compound & case & theory & remark & net GPC (Mo, 100 °C) [atoms/nm²] \\
\hline
thermal ALD of Mo on Mo(110) from Mo(CH2CHCHCH2)3, then HCOOH & doses: 10 Pa for 2 s then 100 Pa for 10 s, with 5 s purges & a mean-field microkinetic model on r²SCAN+rVV10//rev-vdW-DF2 (worse than guessing on published processes) & this model missed its lab check; the precursor already loosens a ligand as it lands; the model has no sink for the precursor's carbon, so any that stays limits growth; saturation is unsure, as dense layers rebuild the surface; no growth of Mo, with solid C favoured; that may be false, as this functional puts deposition too far uphill; not yet steady & 0.00 \\